{"compound": "P42/nmc tetragonal modification of ZrO2", "system": "-2% biaxial strain relative to the polar phase's (001) plane, lowest-energy orientation for this phase", "method": "HSE06 on r²SCAN+rVV10 geometries", "remark": "the same calculation in r2SCAN+rVV10 missed its lab check", "ΔE vs. polar Pca21 film [meV per formula unit]": 22.2}
{"compound": "α-cristobalite SiO2(101) with 4.9 Q³ silanols/nm²", "system": "N atom (in C16H41HfN4; bonded to 2 C and Hf; N-C 1.45 to 1.46 Å, N-Hf 2.03 Å; one of 2 alike) of reacted Hf(NEt2)4 (turned into C16H41HfN4 (with H from the slab, on O)), θ = 0.61 nm⁻²", "method": "r²SCAN ΔSCF on r²SCAN+rVV10 geometries", "remark": "its lab check passed, but had no case like this; other products may be lower", "N 1s core-level binding energy (CLBE, from the surface's pre-adsorption vacuum level, aligned to one measured peak) [eV]": 402.38}